compound & symmetry & method & magnetization M [μB/atom] \\
\hline
BaBiO6SbSr & F-43m & r2SCAN & 0.00 \\
AsRhSb & Pmn2_1 & r2SCAN+rVV10 & 0.00 \\
strontium gold germanide SrAu3Ge & P4/nmm & r2SCAN & 0.00 \\
SrNi3Ir2Sb3 & Cmcm & r2SCAN & 0.00 \\